## NOSc$_2$ (Fd$\bar{3}$m)
DFT (r2SCAN) results
mass per unit volume: 4.46 g/cc
decomposition energy (negative if stable): -7 meV/atom
cohesive energy E$_c$: 6.69 eV per atom
DOS at the Fermi level: 0.28 per eV per atom

## cesium hafnium telluride (CsHf$_2$Te$_4$) (P2/m)
r2SCAN+rVV10 results
mass per unit volume: 6.32 g/cc
decomposition energy (negative if stable): -7 meV/atom
cohesive energy E$_c$: 4.52 eV per atom
DOS at the Fermi level: 0.37 per eV per atom

## hematite (diiron trioxide)
DFT (r2SCAN) results
mass per unit volume: 5.32 g/cc
decomposition energy (negative if stable): -80 meV/atom
cohesive energy E$_c$: 5.26 eV per atom
experiment: density = 5.2 g/cm³ (haematite), cohesive energy = 2403.8 kJ/mol (atomization enthalpy from thermochemical formation enthalpies)

## SrMgTe2 (Pnma)
r2SCAN+rVV10 results
mass per unit volume: 4.71 g/cc
decomposition energy (negative if stable): 76 meV/atom
cohesive energy E$_c$: 3.65 eV per atom

## scandium molybdenum oxide (Sc$_3$MoO$_7$) (C222$_1$)
r2SCAN+U results
mass per unit volume: 4.54 g/cc
decomposition energy (negative if stable): 78 meV/atom

## Sc3MgCu4 (Im-3m)
DFT (r2SCAN) results
mass per unit volume: 5.17 g/cc
decomposition energy (negative if stable): 45 meV/atom
cohesive energy E$_c$: 3.87 eV per atom
DOS at the Fermi level: 0.67 per eV per atom

## titanium tin fluoride (TiSnF$_6$) (R$\bar{3}$)
DFT (r2SCAN) results
mass per unit volume: 3.70 g/cc
cohesive energy E$_c$: 4.82 eV per atom

## C$_3$LiTe$_2$Y (P2$_1$/m)
DFT (r2SCAN) results
mass per unit volume: 4.37 g/cc
decomposition energy (negative if stable): 32 meV/atom
cohesive energy E$_c$: 5.57 eV per atom
DOS at the Fermi level: 0.02 per eV per atom

## MgTi3N4 (Cmmm)
DFT (r2SCAN) results
mass per unit volume: 4.87 g/cc
decomposition energy (negative if stable): -2 meV/atom
cohesive energy E$_c$: 6.13 eV per atom
DOS at the Fermi level: 0.31 per eV per atom

## Y-Sc-Pt compound Y$_2$ScPt$_2$ (R$\bar{3}$)
DFT (r2SCAN) results
mass per unit volume: 8.85 g/cc
decomposition energy (negative if stable): 31 meV/atom
cohesive energy E$_c$: 5.87 eV per atom
DOS at the Fermi level: 0.96 per eV per atom

## barium tantalum oxide (Ba$_3$Ta$_3$O$_{10}$) (C2/m), without spin polarization
DFT (r2SCAN) results
mass per unit volume: 7.75 g/cc
cohesive energy E$_c$: 6.87 eV per atom
DOS at the Fermi level: 0.206 per eV per atom

## MnSiTe$_3$ (Cc)
DFT (r2SCAN) results
mass per unit volume: 4.95 g/cc
decomposition energy (negative if stable): 64 meV/atom
cohesive energy E$_c$: 3.18 eV per atom

## B$_4$In$_2$N$_4$O$_6$TiW (P312)
DFT (r2SCAN) results
mass per unit volume: 3.85 g/cc
decomposition energy (negative if stable): 62 meV/atom
cohesive energy E$_c$: 6.17 eV per atom

## strontium rhodium copper arsenide (Sr$_6$RhCu$_5$As$_6$) (P$\bar{6}$2m)
hybrid DFT (HSE06) results
mass per unit volume: 5.68 g/cc
decomposition energy (negative if stable): 39 meV/atom

## hexagonal Gd2O3 (P-3m1)
DFT (r2SCAN) results
mass per unit volume: 8.49 g/cc
experiment: Gd2O3 (phase not stated): density = 7.41 g/cm³ (theoretical (fully dense))

## C$_4$Ca$_3$N$_8$Sn (R3m)
DFT (r2SCAN) results
mass per unit volume: 2.77 g/cc
decomposition energy (negative if stable): 61 meV/atom
cohesive energy E$_c$: 5.60 eV per atom